## SrTiO3 in Pm-3m, cubic perovskite structure, in tension along [110], other stresses relaxed
RPBE results
remark: in r2SCAN the structure is unstable, or nearly so, even before it's strained
true tensile stress at 15% strain: 29.0 GPa
true tensile stress at 17.5% strain: 32.4 GPa
true tensile stress at 20% strain: 35.3 GPa
true tensile stress at 22.5% strain: 37.9 GPa
true tensile stress at 25% strain: 40.1 GPa
true tensile stress at 27.5% strain: 42.0 GPa

## silicon in Fd-3m, in tension along [211], other stresses relaxed
DFT-r2SCAN results
true tensile stress at 15% strain: 20.2 GPa
true tensile stress at 17.5% strain: 21.5 GPa
true tensile stress at 20% strain: 22.1 GPa
true tensile stress at 22.5% strain: 21.9 GPa
true tensile stress at 25% strain: 20.9 GPa

## indium phosphide in F-43m, under a constant hydrostatic pressure of 4 GPa, in tension along [100], other stresses relaxed, stress and strain counted from the hydrostatic state
DFT-PBEsol results
remark: past the first instability in r2SCAN
true tensile stress at 27.5% strain: 19.2 GPa
true tensile stress at 30% strain: 19.6 GPa
true tensile stress at 32.5% strain: 19.2 GPa

## aluminum arsenide in F-43m, in tension along [110], other stresses relaxed
DFT-r2SCAN results
true tensile stress at 28.1% strain: 15.7 GPa
true tensile stress at 28.7% strain: 15.7 GPa
true tensile stress at 29.4% strain: 15.6 GPa
true tensile stress at 30% strain: 15.5 GPa
true tensile stress at 31.2% strain: 15.2 GPa